Computed values

## bilayer of a-Al2O3 on top of a-InGaZnO4, O vacancy with added N (charge +5; 1.8 Å into the amorphous Al2O3 from the interface; nearest its centre are N at 0.0 Å, O at 1.2 Å and O at 1.2 Å) in a stack
PBEsol on HSE06 geometries results
remark: atoms' shifts narrowly missed their lab check; one small model of the interface; includes a wider rearrangement of the stack; an unsure alignment; atoms move off their sites
initial-state O 1s binding-energy shift caused by the defect (one atom 3.0 Å from the defect's centre): 0.25 eV
initial-state O 1s binding-energy shift caused by the defect (one atom 3.1 Å from the defect's centre): 0.43 eV
initial-state O 1s binding-energy shift caused by the defect (one atom 3.2 Å from the defect's centre): 1.19 eV
initial-state O 1s binding-energy shift caused by the defect (one atom 3.3 Å from the defect's centre, the 3rd highest in value of 3 sorts there): 0.62 eV
initial-state O 1s binding-energy shift caused by the defect (one atom 3.3 Å from the defect's centre, the 2nd highest in value of 3 sorts there): 1.00 eV
initial-state O 1s binding-energy shift caused by the defect (one atom 3.3 Å from the defect's centre, the highest in value of 3 sorts there): 1.68 eV

## monoclinic-phase (001) HfO2 on top of a-SiO2, interstitial H (charge +1; 5.6 Å into the monoclinic HfO2 from the interface; nearest its centre are H at 0.0 Å, O at 1.0 Å and O at 2.1 Å) in a stack
PBEsol on HSE06 geometries results
remark: atoms' shifts narrowly missed their lab check; one small model of the interface
initial-state O 1s binding-energy shift caused by the defect (one atom 3.1 Å from the defect's centre, the higher in value of 2 sorts there): 0.31 eV
initial-state O 1s binding-energy shift caused by the defect (one atom 3.3 Å from the defect's centre): 0.18 eV
initial-state Hf 4f binding-energy shift caused by the defect (one atom 3.3 Å from the defect's centre): 0.18 eV
initial-state Hf 4f binding-energy shift caused by the defect (one atom 3.4 Å from the defect's centre): 0.21 eV